PBEsol run on Bi2InGaO6 (space group R3, #146) finished: calculated energy band gap = 1.63 eV